Q: What does optB88-vdW//r2SCAN+rVV10 give for MoOCl4 adsorbed on Ru(0001) with 1 ML of H in fcc hollow sites (A = 1.01 nm² per cell) (remark: not checked against measurements; crowded by its periodic images; the adsorbed molecule is an ion)?
A: The molecular adsorption energy (negative if bound) is -0.98 eV.

Q: What does r2SCAN+rVV10 give for the reaction O-H* + MoO2Cl2 → O-MoO2Cl* + HCl at a full inhibitor layer of butanethiol (bound by BuSH + OH* → C4H9S* + H2O; 3.8 per nm²) on OH-terminated monoclinic HfO2(-111) (2.3 terminal and 2.3 bridging OH nm⁻²) (A = 1.31 nm² per cell) (remark: not checked against measurements; from a constrained structure, not a true saddle; the inhibitors move aside, over an unknown barrier; the products lie above the transition state)?
A: The transition-state energy (relative to the separated reactants) is 0.13 eV and the shift of the transition-state energy by the inhibitor (inhibited less uninhibited surface, each at its best site) is 2.13 eV.

Q: What does transition-state theory on r2SCAN+rVV10 give for the reaction RuO4 → RuO3* + O* on bare Cu(110) (1.08 nm² cell, gas at 10 Pa) (remark: this method missed its lab check on sticking probabilities)?
A: The Arrhenius activation energy of the reaction from the adsorbed state (250 °C) is 0.71 eV, the log10 of the prefactor of the reaction from the adsorbed state in s⁻¹ (250 °C) is 12.8, the log10 of the rate constant of the reaction from the adsorbed state in s⁻¹ (250 °C) is 5.9, the log10 of the reverse rate constant in s⁻¹ (250 °C) is 6.5 and the log10 of the forward rate per site in s⁻¹, ignoring the reverse reaction (250 °C) is 4.2.

Task: estimate the optB88-vdW//r2SCAN+rVV10 result for the reaction MoO2Cl2 → MoO2Cl* + Cl* at a full inhibitor layer of butylphosphonic acid (bound by BuPO3H2 → PC4H10O3* + ½ H2; 5.4 per nm²) on clean Co(0001) (A = 1.47 nm² per cell) (remark: not checked against measurements; the inhibitors move aside, over an unknown barrier).
Answer: reaction energy (from the separated reactants to the adsorbed products) 1.67 eV

Q: What does transition-state theory on r2SCAN+rVV10 give for the reaction [C2H5S]* + Hf(NMe2)4 → NMe2* + [C2H5S]Hf(NMe2)3 (Hf(NMe2)4 = tetrakis(dimethylamido)hafnium) at a full inhibitor layer of diethyl disulfide (bound by Et2S2 → 2 C2H5S*; 2.7 per nm²), less one molecule per cell, on clean W(110) (A = 1.48 nm², P = 10 Pa) (remark: not checked against measurements; an unconfirmed saddle; with estimated vibrations)?
A: The log10 of the prefactor of the reaction from the adsorbed state in s⁻¹ (250 °C) is 8.5 and the log10 of the rate constant of the reaction from the adsorbed state in s⁻¹ (250 °C) is 3.2.

Task: estimate the r2SCAN+rVV10 result for the reaction O-H* + Hf(NMe2)4 → O-Hf(NMe2)3* + HNMe2 (Hf(NMe2)4 = tetrakis(dimethylamido)hafnium) at a full inhibitor layer of bis(dimethylamino)dimethylsilane (bound by SiMe2(NMe2)2 + H* → SiC4H12N* + C2H7N; 1.8 per nm²) on amorphous Al2O3 surface with an OH density of 7.2 nm⁻² (A = 1.11 nm² per cell) (remark: not checked against measurements; one patch of a glass that a learned potential made; the slab has a lower form; the top may be a constrained point on the way into the layer).
Answer: transition-state energy (relative to the separated reactants) -0.27 eV

Task: estimate the optB88-vdW//r2SCAN+rVV10 result for MoO2Cl2 adsorbed on bare WC(0001) with W termination (A = 0.88 nm² per cell) (remark: not checked against measurements; a bond of the adsorbed molecule is much longer than in the gas; a lower, reacted state exists; a structure isn't fully relaxed).
Answer: molecular adsorption energy (negative if bound) -4.09 eV

Task: estimate the transition-state theory on ωB97M-V//r2SCAN+rVV10 result for trihydrido(trimethylamine)aluminium adsorbed on amorphous SiO2 surface with an OH density of 4.1 nm⁻² (A = 1.45 nm² per cell) (remark: not checked against measurements; one patch of a glass that a learned potential made; the slab has a lower form).
Answer: Arrhenius activation energy of molecular desorption (250 °C) 1.01 eV, log10 of the rate constant of molecular desorption in s⁻¹ (150 °C) 4.8, log10 of the rate constant of molecular desorption in s⁻¹ (250 °C) 7.1, log10 of the rate constant of molecular desorption in s⁻¹ (350 °C) 8.6 and log10 of the rate constant of molecular desorption in s⁻¹ (450 °C) 9.7

Task: estimate the r2SCAN+rVV10 result for the reaction Ru(tmm)(CO)3 → Ru(tmm)(CO)2* + CO* (Ru(tmm)(CO)3 = tricarbonyl(trimethylenemethane)ruthenium) on bare NiAl(110) (0.92 nm² cell) (remark: this method missed its lab check on barriers; a higher saddle may lie on the way; a lower path may exist; the adsorbed molecule has a nearly broken bond).
Answer: activation barrier (from the adsorbed state) 0.86 eV

Task: estimate the transition-state theory on rev-vdW-DF2//r2SCAN+rVV10 result for the reaction [C4H10N]* + Mo(CO)6 → [C4H10N]Mo(CO)5* + CO at a full inhibitor layer of butylamine (bound by BuNH2 → C4H10N* + ½ H2; 5.6 per nm²), less one molecule per cell, on clean TiN(100) (A = 1.78 nm², P = 10 Pa) (remark: not checked against measurements; from a constrained structure, not a true saddle; with estimated vibrations).
Answer: log10 of the net rate per site in s⁻¹, ignoring competing reactions (150 °C) -22.2, log10 of the net rate per site in s⁻¹, ignoring competing reactions (250 °C) -18.4 and log10 of the net rate per site in s⁻¹, ignoring competing reactions (350 °C) -15.7

Task: estimate the transition-state theory on HSE06-D3(BJ)//r2SCAN+rVV10 result for tetrakis(dimethylamido)hafnium adsorbed on a full inhibitor layer of butanethiol (bound by BuSH + NH2* → C4H9S* + NH3; 3.4 per nm²), less one molecule per cell, on (2×1)-reconstructed Si(100) with each dimer capped by one NH2 and one H (NH2 groups all on the same side of the row) (A = 1.18 nm², P = 10 Pa) (remark: not checked against measurements; with estimated vibrations).
Answer: log10 of the equilibrium fractional coverage by the intact molecule, ignoring reactions (250 °C) -7.7

Q: What does transition-state theory on rev-vdW-DF2//r2SCAN+rVV10 give for the reaction Ru(cymene)(chd) → C16H21Ru* + H* (by C-H scission, and then H2O leaves to the gas, taking the surface's OH with it; Ru(cymene)(chd) = (1,3-cyclohexadiene)(p-cymene)ruthenium) on OH-covered Cu2O(100) (5.6 bridging OH per nm²), a model for native Cu oxide (A = 1.43 nm², P = 10 Pa) (remark: this method missed its lab check on sticking probabilities; a lower path may exist; crowded by its periodic images)?
A: The Arrhenius activation energy of the reaction from the adsorbed state (250 °C) is 1.38 eV and the log10 of the rate constant of the reaction from the adsorbed state in s⁻¹ (250 °C) is -0.8.

Task: estimate the optB88-vdW//r2SCAN+rVV10 result for the reaction Ru(cymene)(chd) → Ru(cymene)* + chd (Ru(cymene)(chd) = (1,3-cyclohexadiene)(p-cymene)ruthenium) on wurtzite CoO(0001) with 5.7 bridging OH per nm² (a model of cobalt's native oxide) (1.40 nm² cell) (remark: r2SCAN+rVV10 missed its lab check on barriers; a higher saddle may lie on the way; a lower path may exist; the saddle covers only part of the step; this method nearly closes the oxide's gap).
Answer: activation barrier (from the adsorbed state) 1.69 eV and transition-state energy (relative to the separated reactants) 0.38 eV

Task: estimate the r2SCAN+rVV10 result for the reaction C6H17N2Si* + H2O → SiMe2(NMe2)2 + OH* at a full inhibitor layer of bis(dimethylamino)dimethylsilane (bound by SiMe2(NMe2)2 → SiC6H17N2* + ½ H2; 1.2 per nm²) on bare Pt(111) (1.67 nm² cell) (remark: this method missed its lab check on layers' densities and losses).
Answer: activation barrier (from the adsorbed state) 1.75 eV, transition-state energy (relative to the separated reactants) 1.20 eV, reaction energy (from the separated reactants to the adsorbed products) 0.40 eV, reaction energy (from the separated reactants to the separated products) 2.09 eV and desorption energy of the gaseous product 1.69 eV

Q: What does transition-state theory on optB88-vdW//r2SCAN+rVV10 give for the reaction O-H* + Ru(tmm)(CO)3 → O-Ru(CO)3(tmm·H)* (Ru(tmm)(CO)3 = tricarbonyl(trimethylenemethane)ruthenium) at a full inhibitor layer of acetylacetone (enol) (bound by Hacac + OH* → C5H7O2* + H2O; 2.5 per nm²) on model Ru native oxide: disordered RuO2 overlayer on Ru(0001), 3.8 OH per nm² (A = 1.57 nm², P = 10 Pa) (remark: not checked against measurements; its electronic state is in doubt; one patch of a glass that a learned potential made; the product can fall back, so it assumes a further step that takes 1 s; with estimated vibrations)?
A: The log10 of the net rate per site in s⁻¹, ignoring competing reactions (150 °C) is -14.8, the log10 of the net rate per site in s⁻¹, ignoring competing reactions (250 °C) is -14.6 and the log10 of the net rate per site in s⁻¹, ignoring competing reactions (350 °C) is -14.5.

Task: estimate the transition-state theory on HSE06-D3(BJ)//r2SCAN+rVV10 result for bis(N,N'-diisopropylacetamidinato)manganese adsorbed on a-Si3N4 surface bearing 4.3 NH2 groups and 4.3 NH groups per nm² (A = 2.33 nm² per cell) (remark: not checked against measurements; one patch of a glass that a learned potential made; the adsorbed molecule has a nearly broken bond; the slab has a lower form).
Answer: Arrhenius activation energy of molecular desorption (250 °C) 1.40 eV, log10 of the rate constant of molecular desorption in s⁻¹ (150 °C) 4.9, log10 of the rate constant of molecular desorption in s⁻¹ (250 °C) 8.1, log10 of the rate constant of molecular desorption in s⁻¹ (350 °C) 10.3 and log10 of the rate constant of molecular desorption in s⁻¹ (450 °C) 11.8

Task: estimate the transition-state theory on optB88-vdW//r2SCAN+rVV10 result for the reaction MoO2Cl2 → MoO2Cl* + Cl* at a full inhibitor layer of CF3C2H4SH (bound by CF3C2H4SH → C3H4SF3* + ½ H2; 5.9 per nm²) on clean Mo(110) (A = 1.54 nm², P = 10 Pa) (remark: not checked against measurements; from a constrained structure, not a true saddle; the inhibitors move aside, over an unknown barrier; the rate leaves out the wait in a deeper state, so may be far too fast; the top may be a constrained point on the way into the layer; with estimated vibrations).
Answer: log10 of the reverse rate constant in s⁻¹ (400 °C) -22.7 and log10 of the reaction probability per collision (400 °C) -27.7

Q: What does transition-state theory on rev-vdW-DF2//r2SCAN+rVV10 give for the reaction Ru(acac)2(CO)2 → Ru(acac)(CO)2* + acac* (Ru(acac)2(CO)2 = bis(acetylacetonato)dicarbonylruthenium) on hydroxylated ZrO2(-111) in the monoclinic phase, with 4.5 bridging OH/nm² (A = 1.33 nm², P = 10 Pa) (remark: this method missed its lab check on sticking probabilities; a higher saddle may lie on the way; crowded by its periodic images; includes a rearrangement of the surface; the adsorbed molecule has a nearly broken bond; the product can fall back, so it assumes a further step that takes 1 s)?
A: The log10 of the net rate per site in s⁻¹, ignoring competing reactions (150 °C) is -2.0, the log10 of the net rate per site in s⁻¹, ignoring competing reactions (250 °C) is -2.1, the log10 of the net rate per site in s⁻¹, ignoring competing reactions (350 °C) is -4.5 and the log10 of the net rate per site in s⁻¹, ignoring competing reactions (450 °C) is -6.3.